Formula  Symmetry  Method  Volume [Å³/atom]
CsLiCl2  P4/nmm  rev-vdW-DF2  28